Computed values

Na4H2O2BrCl (Pm) / HSE06 (remark: doubtful: it includes the strain energy of another functional's geometry) / energy of mixing from Na2HOBr and Na2HOCl in the P21/m structure 2.942 meV/atom